Calculated properties

| Crystal | Space group | Functional | Average DOS within approximately ±0.2 eV of the Fermi level [states/eV per atom] |
|---|---|---|---|
| cubic ZnRu$_{2}$W | Fm$\bar{3}$m, no. 225 | r²SCAN | 0.119 |